Relaxed structures from a DFT study of interstitial Zn at the Ga core of the Frank partial of vacancy type in GaAs (F-43m)

They can include metastable forms and reference structures, such as a clean host or a free molecule. Learned potentials proposed many of the starting structures, and made any amorphous part.

The defect in the dipole's cell (As308Ga308Zn, charge +2), relaxed in r2SCAN:
617
Lattice="21.3215 -21.2769 -1.8854 20.0624 21.2769 1.9412 0 0 16.0337" pbc="T T T"
Ga 29.588 -1.691 -0.08
Ga 26.286 -11.055 0.028
As 26.288 -8.594 0.033
Ga 28.534 -7.639 0.001
As 33.079 -7.46 0.028
Ga 7.867 -6.642 0.046
As 28.519 -5.224 0.02
Ga 24.005 -4.546 0.038
As 7.918 -4.174 0.034
Ga 30.555 -3.897 0.023
As 35.292 -3.724 0.047
Ga 10.281 -3.62 -0.029
Ga 3.36 -2.959 0.033
As 24.114 -2.11 0.045
Ga 26.351 -1.173 -0.03
As 3.505 -0.475 0.045
As 37.729 -0.347 0.049
As 19.117 -18.336 0.092
Ga 21.505 -17.578 0.095
As 21.588 -15.116 0.074
Ga 23.945 -14.344 0.061
Ga 16.955 -14.093 0.078
As 23.968 -11.88 0.051
As 17.004 -11.63 0.072
Ga 19.349 -10.946 0.066
Ga 12.431 -10.401 0.08
As 19.378 -8.496 0.064
As 12.446 -7.948 0.092
Ga 21.697 -7.754 0.053
Ga 14.813 -7.388 0.061
Ga 35.28 -6.254 0.055
As 21.707 -5.307 0.054
As 14.847 -4.957 0.062
Ga 17.19 -4.324 0.067
Ga 37.658 -2.841 0.055
As 17.248 -1.906 0.089
Ga 19.558 -1.166 0.068
Ga 12.704 -0.595 0.096
Ga 14.955 2.124 0.218
As 12.602 1.737 0.874
Ga 9.472 7.554 1.787
As 7.362 6.174 1.94
As 14.089 7.662 1.93
As 9.534 10.016 1.877
Ga 11.683 11.32 1.911
Ga 27.461 -14.306 2.036
As 27.471 -11.802 2.04
Ga 29.682 -10.651 2.015
As 29.756 -8.179 2.026
Ga 25.138 -7.786 2.036
Ga 31.884 -6.824 2.027
As 25.134 -5.332 2.042
Ga 27.388 -4.429 2.011
As 31.952 -4.285 1.992
As 4.509 -3.838 2.035
Ga 6.899 -3.17 2.036
Ga 34.107 -2.883 2.045
As 27.685 -1.986 1.997
Ga 22.986 -1.243 2.05
As 7.178 -0.657 2.026
As 34.098 -0.275 2.036
Ga 4.821 0.312 2.023
Ga 31.925 1.034 2.005
As 22.988 1.18 2.046
Ga 25.288 1.961 2.041
As 4.975 2.814 2.012
As 32.175 3.503 2.014
Ga 7.381 3.596 2.02
Ga 34.562 4.051 2.02
As 25.303 4.363 2.026
As 18.537 4.528 2.045
Ga 27.649 4.924 2.026
Ga 20.823 5.308 2.028
As 34.66 6.531 2.013
As 27.728 7.355 2.01
As 20.844 7.745 1.994
Ga 30.105 7.865 2.012
Ga 23.159 8.482 2.001
Ga 16.335 8.588 1.966
As 30.126 10.32 2.003
As 23.187 10.923 1.985
As 16.304 11.032 1.954
Ga 25.528 11.602 1.992
Ga 18.612 11.868 1.967
As 25.564 14.049 1.98
As 18.635 14.325 1.959
Ga 20.979 15.104 1.969
As 21.049 17.563 1.962
As 22.688 -18.408 2.104
Ga 17.956 -17.48 2.095
As 25.121 -15.154 2.068
As 18.068 -15.005 2.082
Ga 20.43 -14.277 2.079
As 20.478 -11.815 2.069
As 13.546 -11.338 2.073
Ga 22.812 -11.053 2.057
Ga 15.898 -10.716 2.076
As 22.832 -8.594 2.054
As 15.92 -8.267 2.076
As 8.96 -7.569 2.057
Ga 18.265 -7.623 2.068
Ga 11.309 -6.964 2.066
As 18.291 -5.186 2.071
As 11.326 -4.481 2.072
Ga 20.6 -4.453 2.059
Ga 13.733 -4.114 2.068
As 20.686 -2.018 2.06
As 13.71 -1.719 2.076
Ga 16.085 -1.071 2.081
Ga 38.971 0.463 2.05
As 16.257 1.32 2.093
Ga 18.522 2.099 2.063
Ga 13.994 5.266 2.131
As 11.573 4.741 2.542
As 12.748 1.497 3.389
Ga 29.648 -1.674 3.52
As 10.85 6.881 3.666
Ga 30.548 -3.952 3.924
Ga 12.893 8.283 3.913
As 12.885 10.723 3.931
Ga 26.271 -11.059 4.043
As 26.269 -8.595 4.044
As 12.448 -7.939 4.046
Ga 28.499 -7.612 4.012
As 28.471 -5.202 4.04
Ga 23.99 -4.55 4.043
Ga 3.361 -2.962 4.031
Ga 26.351 -1.247 3.997
As 3.509 -0.479 4.003
Ga 1.175 0.397 3.998
As 30.563 0.496 4.001
Ga 35.399 0.549 4.024
As 26.399 1.13 4.043
Ga 15.043 2.114 4.029
As 8.559 2.606 4.048
As 35.632 3.067 4.03
Ga 3.757 3.645 3.998
As 28.741 4.09 4.045
As 21.915 4.455 4.039
Ga 31.124 4.473 4.039
Ga 24.22 5.192 4.048
Ga 17.431 5.351 4.048
As 31.213 6.929 4.021
Ga 33.576 7.481 4.022
As 24.273 7.62 4.005
As 17.437 7.784 3.989
Ga 26.613 8.272 3.992
Ga 19.734 8.588 4
As 26.644 10.705 3.99
As 19.748 11.037 3.977
Ga 29.017 11.249 4.003
Ga 15.129 11.777 3.957
Ga 22.076 11.797 3.986
As 15.143 14.259 3.951
As 22.121 14.253 3.975
Ga 24.476 14.966 3.986
Ga 17.469 15.134 3.961
As 17.507 17.603 3.951
Ga 19.882 18.402 3.96
As 19.981 20.877 3.95
As 19.118 -18.336 4.104
Ga 21.507 -17.583 4.109
As 21.585 -15.12 4.087
Ga 23.94 -14.35 4.076
Ga 16.945 -14.11 4.084
As 23.958 -11.884 4.064
As 16.997 -11.645 4.077
Ga 19.343 -10.955 4.074
Ga 12.436 -10.392 4.062
As 19.373 -8.505 4.071
Ga 21.693 -7.764 4.06
Ga 14.811 -7.37 4.086
As 33.062 -7.44 4.052
Ga 7.86 -6.639 4.061
Ga 35.279 -6.247 4.067
As 21.698 -5.318 4.06
As 14.838 -4.933 4.095
Ga 17.186 -4.323 4.077
As 7.903 -4.167 4.065
As 35.285 -3.717 4.057
Ga 37.657 -2.837 4.067
As 24.092 -2.118 4.053
As 17.247 -1.904 4.067
Ga 19.558 -1.163 4.057
Ga 12.712 -0.789 4.136
As 37.73 -0.344 4.055
Ga 8.252 0.105 4.15
As 19.561 1.266 4.093
Ga 21.857 2.023 4.052
As 15.171 4.508 4.09
Ga 10.271 -3.645 4.178
Ga 11.03 3.085 4.256
As 10.357 -1.227 4.817
Ga 28.612 1.796 4.798
Ga 9.561 7.308 5.789
As 9.598 9.867 5.835
As 7.349 6.136 5.903
As 13.993 7.529 5.942
Ga 11.674 11.311 5.934
Ga 27.492 -14.331 6.05
As 27.476 -11.823 6.038
Ga 29.703 -10.712 5.958
As 29.724 -8.222 6.007
Ga 31.817 -6.865 6.041
As 31.892 -4.199 6.049
As 4.473 -3.853 6.044
Zn 29.942 -2.483 6.04
Ga 4.672 0.333 6.033
Ga 31.961 0.842 6.042
Ga 25.221 1.901 6.041
As 4.958 2.815 6.002
As 32.152 3.386 6.032
Ga 7.381 3.588 6.021
Ga 34.532 4.017 6.037
As 25.346 4.329 6.03
Ga 27.676 5.045 6.026
Ga 20.807 5.296 6.044
As 34.646 6.504 6.028
As 27.714 7.443 6.014
As 20.857 7.736 6
Ga 30.107 7.881 6.017
Ga 16.249 8.519 5.983
Ga 23.168 8.482 6.005
As 30.133 10.332 6.009
As 23.189 10.922 5.991
As 16.282 10.984 5.964
Ga 25.534 11.583 5.999
Ga 18.593 11.845 5.977
As 25.564 14.035 5.992
As 18.628 14.309 5.966
Ga 20.974 15.096 5.975
As 21.048 17.558 5.965
As 22.699 -18.407 6.117
Ga 17.953 -17.48 6.105
As 25.136 -15.156 6.077
As 18.064 -15.005 6.092
Ga 20.424 -14.279 6.088
As 20.472 -11.818 6.079
As 13.536 -11.317 6.079
Ga 22.805 -11.058 6.069
Ga 15.896 -10.73 6.081
As 22.823 -8.601 6.066
As 15.921 -8.286 6.078
Ga 25.128 -7.802 6.054
As 8.974 -7.576 6.062
Ga 18.263 -7.629 6.076
Ga 11.359 -7.093 6.078
As 25.095 -5.355 6.056
As 18.286 -5.194 6.078
As 11.412 -4.666 6.085
Ga 20.595 -4.461 6.067
Ga 27.328 -4.445 6.05
Ga 13.746 -4.011 6.102
Ga 6.84 -3.171 6.066
Ga 34.127 -2.854 6.057
As 20.658 -2.027 6.069
As 27.561 -2.006 6.051
As 13.86 -1.567 6.144
Ga 22.962 -1.255 6.057
Ga 16.207 -1.031 6.089
As 6.929 -0.642 6.086
As 34.173 -0.293 6.051
Ga 38.98 0.463 6.062
As 22.943 1.167 6.053
As 16.058 1.371 6.135
Ga 18.387 2.113 6.082
As 18.508 4.539 6.072
Ga 13.899 5.078 6.076
As 12.112 3.435 6.388
As 10.387 -1.191 7.343
Ga 28.612 1.798 7.279
As 10.709 6.857 7.846
Ga 12.827 8.201 7.938
As 12.874 10.67 7.936
Ga 28.523 -7.645 8.045
As 33.056 -7.427 8.043
As 28.485 -5.225 8.043
Ga 10.281 -3.62 7.987
Ga 3.361 -2.959 8.049
Ga 8.338 0.199 7.966
Ga 1.172 0.398 8.038
As 26.4 1.136 8.041
As 8.591 2.814 8.049
As 35.631 3.063 8.045
Ga 3.776 3.644 8.008
As 28.739 4.097 8.013
As 21.923 4.452 8.042
Ga 31.124 4.474 8.021
Ga 24.226 5.191 8.014
As 31.213 6.931 8.018
Ga 33.572 7.495 8.026
As 24.271 7.619 8.013
As 17.447 7.784 7.984
Ga 26.611 8.268 8.032
Ga 19.741 8.585 7.994
As 26.641 10.701 8.013
As 19.749 11.033 7.982
Ga 29.011 11.246 8.011
Ga 15.112 11.761 7.959
Ga 22.075 11.792 7.992
As 22.112 14.246 7.982
As 15.143 14.252 7.954
Ga 24.463 14.955 7.989
Ga 17.471 15.132 7.966
As 17.513 17.604 7.958
Ga 19.891 18.405 7.967
As 20.006 20.881 7.959
As 19.117 -18.337 8.111
Ga 21.505 -17.579 8.113
As 21.587 -15.118 8.091
Ga 23.943 -14.346 8.079
Ga 16.954 -14.095 8.097
As 23.966 -11.882 8.069
As 17.002 -11.632 8.089
Ga 26.284 -11.06 8.051
Ga 19.347 -10.949 8.084
Ga 12.431 -10.402 8.096
As 26.278 -8.598 8.056
As 19.374 -8.5 8.081
As 12.446 -7.948 8.108
Ga 21.693 -7.761 8.073
Ga 14.813 -7.389 8.078
Ga 7.867 -6.642 8.061
Ga 35.277 -6.245 8.063
As 21.695 -5.314 8.074
As 14.848 -4.958 8.079
Ga 23.987 -4.547 8.069
Ga 17.191 -4.326 8.085
As 7.918 -4.174 8.05
As 35.285 -3.716 8.064
Ga 37.658 -2.838 8.072
As 24.089 -2.115 8.061
As 17.248 -1.908 8.108
Ga 19.559 -1.169 8.088
Ga 26.348 -1.24 8.099
Ga 12.705 -0.596 8.112
As 3.504 -0.475 8.062
As 37.731 -0.345 8.069
As 30.561 0.497 8.08
Ga 35.399 0.546 8.079
As 19.568 1.261 8.055
Ga 21.861 2.021 8.058
As 15.113 4.524 8.119
Ga 17.387 5.353 8.081
Ga 30.548 -3.952 8.17
Ga 14.958 2.12 8.235
Ga 10.733 4.345 8.167
Ga 29.649 -1.674 8.563
As 12.604 1.737 8.888
Ga 9.472 7.555 9.803
As 14.091 7.66 9.941
As 9.531 10.021 9.894
Ga 11.674 11.334 9.922
Ga 29.683 -10.651 10.036
As 7.178 -0.658 10.042
Ga 4.821 0.312 10.04
Ga 25.289 1.962 10.045
As 4.974 2.813 10.029
As 32.174 3.502 10.049
Ga 7.381 3.595 10.037
Ga 34.561 4.05 10.049
As 25.303 4.364 10.04
Ga 27.649 4.924 10.034
Ga 20.824 5.307 10.044
As 7.361 6.174 9.957
As 34.659 6.53 10.033
As 27.729 7.356 10.02
As 20.846 7.745 10.011
Ga 30.105 7.865 10.024
Ga 23.16 8.481 10.013
Ga 16.337 8.587 9.981
As 30.126 10.32 10.016
As 23.189 10.923 9.999
As 16.306 11.031 9.968
Ga 25.529 11.602 10.006
Ga 18.614 11.868 9.982
As 25.565 14.049 9.996
As 18.638 14.324 9.974
Ga 20.982 15.104 9.985
As 21.05 17.563 9.978
As 22.689 -18.408 10.121
Ga 17.955 -17.481 10.115
As 25.121 -15.154 10.086
As 18.069 -15.005 10.1
Ga 20.431 -14.277 10.097
Ga 27.461 -14.306 10.054
As 20.479 -11.814 10.087
As 27.471 -11.802 10.061
As 13.55 -11.328 10.09
Ga 22.813 -11.053 10.076
Ga 15.902 -10.711 10.093
As 22.833 -8.593 10.074
As 15.923 -8.262 10.094
As 29.756 -8.18 10.058
Ga 25.138 -7.786 10.064
As 8.961 -7.567 10.073
Ga 18.268 -7.62 10.087
Ga 11.309 -6.962 10.082
Ga 31.884 -6.824 10.074
As 25.134 -5.331 10.063
As 18.292 -5.184 10.091
As 11.326 -4.48 10.088
Ga 20.601 -4.452 10.081
Ga 27.388 -4.428 10.062
As 31.951 -4.288 10.107
Ga 13.734 -4.113 10.085
As 4.509 -3.839 10.051
Ga 6.899 -3.171 10.053
Ga 34.106 -2.885 10.071
As 20.686 -2.016 10.085
As 27.686 -1.985 10.087
As 13.71 -1.718 10.093
Ga 22.986 -1.243 10.067
Ga 16.086 -1.072 10.1
As 34.097 -0.277 10.067
Ga 38.971 0.463 10.074
Ga 31.924 1.033 10.076
As 22.988 1.181 10.064
As 16.259 1.319 10.111
Ga 18.523 2.099 10.081
As 18.538 4.528 10.062
Ga 13.995 5.264 10.144
As 11.572 4.743 10.557
As 12.748 1.498 11.404
As 10.85 6.881 11.681
Ga 12.893 8.285 11.919
As 12.885 10.724 11.935
Ga 3.361 -2.963 12.047
As 3.51 -0.479 12.019
Ga 1.176 0.396 12.015
Ga 15.043 2.115 12.046
Ga 3.757 3.645 12.015
As 31.217 6.952 12.037
Ga 33.582 7.493 12.04
As 24.273 7.626 12.019
As 17.438 7.785 12.005
Ga 26.613 8.276 12.004
Ga 19.735 8.589 12.016
As 26.644 10.708 12.004
As 19.749 11.037 11.994
Ga 29.017 11.252 12.017
Ga 15.129 11.777 11.968
Ga 22.077 11.796 12.001
As 15.143 14.259 11.957
As 22.122 14.252 11.991
Ga 24.477 14.965 12.002
Ga 17.469 15.134 11.973
As 17.507 17.603 11.967
Ga 19.882 18.401 11.976
As 19.981 20.877 11.969
As 19.121 -18.338 12.121
Ga 21.508 -17.582 12.126
As 21.587 -15.119 12.104
Ga 23.942 -14.348 12.094
Ga 16.954 -14.098 12.102
As 23.961 -11.882 12.082
As 17.005 -11.635 12.094
Ga 26.274 -11.055 12.065
Ga 19.35 -10.947 12.092
Ga 12.439 -10.385 12.079
As 26.279 -8.591 12.067
As 19.38 -8.497 12.089
As 12.45 -7.933 12.064
Ga 21.7 -7.756 12.08
Ga 28.51 -7.606 12.056
As 33.084 -7.474 12.068
Ga 14.814 -7.366 12.103
Ga 7.86 -6.639 12.078
Ga 35.282 -6.256 12.075
As 21.71 -5.308 12.081
As 28.506 -5.201 12.061
As 14.839 -4.929 12.113
Ga 24.008 -4.548 12.073
Ga 17.187 -4.32 12.096
As 7.903 -4.167 12.082
Ga 30.554 -3.895 12.073
As 35.292 -3.725 12.073
Ga 37.657 -2.839 12.084
As 24.114 -2.112 12.069
As 17.248 -1.902 12.087
Ga 19.558 -1.16 12.077
Ga 26.352 -1.177 12.12
As 37.728 -0.346 12.075
As 30.551 0.512 12.065
Ga 35.391 0.537 12.066
As 26.412 1.187 12.065
As 19.563 1.269 12.112
Ga 21.859 2.025 12.07
As 8.559 2.607 12.065
As 35.633 3.062 12.054
As 28.745 4.13 12.061
As 15.171 4.509 12.105
As 21.915 4.457 12.056
Ga 31.131 4.502 12.062
Ga 24.218 5.2 12.059
Ga 17.431 5.351 12.064
Ga 10.27 -3.644 12.195
Ga 29.585 -1.69 12.16
Ga 12.711 -0.788 12.152
Ga 8.252 0.105 12.166
Ga 11.03 3.086 12.27
As 10.356 -1.226 12.834
Ga 28.629 1.847 12.821
Ga 9.562 7.308 13.807
As 7.351 6.136 13.92
As 9.601 9.863 13.853
Ga 11.682 11.297 13.946
Ga 29.714 -10.69 13.976
As 29.779 -8.206 14.023
Ga 4.673 0.333 14.05
As 4.958 2.815 14.019
As 32.168 3.436 14.049
Ga 7.381 3.588 14.038
As 25.345 4.36 14.048
Ga 27.676 5.073 14.044
As 34.657 6.523 14.045
As 13.991 7.533 13.954
As 27.714 7.466 14.031
As 20.857 7.738 14.018
Ga 30.109 7.897 14.034
Ga 16.248 8.521 13.998
Ga 23.168 8.483 14.022
As 30.135 10.344 14.026
As 23.189 10.923 14.009
As 16.279 10.986 13.978
Ga 25.534 11.582 14.016
Ga 18.592 11.846 13.992
As 25.564 14.035 14.009
As 18.626 14.309 13.981
Ga 20.972 15.095 13.99
As 21.048 17.557 13.981
As 22.7 -18.407 14.134
Ga 17.954 -17.479 14.12
As 25.14 -15.154 14.094
As 18.067 -15.002 14.108
Ga 20.428 -14.274 14.105
Ga 27.496 -14.325 14.066
As 20.478 -11.811 14.096
As 27.488 -11.816 14.055
As 13.541 -11.307 14.096
Ga 22.811 -11.047 14.086
Ga 15.901 -10.723 14.098
As 22.836 -8.587 14.083
As 15.925 -8.28 14.095
Ga 25.142 -7.776 14.071
As 8.974 -7.574 14.081
Ga 18.267 -7.623 14.093
Ga 11.359 -7.091 14.096
Ga 31.889 -6.797 14.057
As 25.148 -5.321 14.073
As 18.291 -5.189 14.095
As 11.412 -4.665 14.103
Ga 20.601 -4.456 14.084
Ga 27.402 -4.403 14.065
As 31.91 -4.274 14.065
Ga 13.745 -4.009 14.12
As 4.472 -3.854 14.061
Ga 6.839 -3.172 14.083
Ga 34.087 -2.924 14.074
As 20.668 -2.022 14.087
As 27.748 -1.965 14.064
Ga 22.976 -1.251 14.074
Ga 16.204 -1.028 14.107
As 6.929 -0.642 14.103
As 34.141 -0.316 14.068
Ga 38.982 0.46 14.078
Ga 31.96 0.909 14.059
As 22.95 1.173 14.07
Ga 25.22 1.94 14.059
Ga 18.386 2.116 14.099
Ga 34.544 4.041 14.054
As 18.507 4.541 14.089
Ga 13.897 5.082 14.089
Ga 20.807 5.297 14.061
As 13.858 -1.565 14.161
As 16.056 1.374 14.153
As 12.112 3.436 14.401
Ga 28.63 1.849 15.29
As 10.386 -1.19 15.361
As 10.71 6.853 15.863
Ga 8.338 0.199 15.983
Ga 3.778 3.646 16.024
As 28.745 4.137 16.032
Ga 31.131 4.504 16.032
Ga 24.223 5.199 16.037
As 31.218 6.954 16.036
Ga 33.579 7.508 16.042
As 24.27 7.625 16.034
As 17.444 7.786 16
Ga 12.829 8.196 15.955
Ga 19.739 8.587 16.011
As 12.877 10.661 15.954
As 26.641 10.704 16.033
As 19.746 11.034 16
Ga 29.012 11.249 16.031
Ga 15.111 11.76 15.976
Ga 22.073 11.792 16.01
As 22.11 14.246 16
As 15.143 14.25 15.971
Ga 24.462 14.954 16.007
Ga 17.469 15.131 15.983
As 17.514 17.602 15.975
Ga 19.891 18.404 15.984
As 20.008 20.88 15.975
Ga 1.174 0.398 16.054
As 30.55 0.513 16.051
Ga 35.392 0.536 16.069
As 26.413 1.191 16.054
As 19.569 1.263 16.071
Ga 21.862 2.022 16.074
As 8.591 2.813 16.065
As 35.634 3.06 16.054
As 15.109 4.529 16.135
As 21.923 4.454 16.059
Ga 17.385 5.355 16.098
Ga 26.611 8.273 16.055
Ga 10.734 4.341 16.184
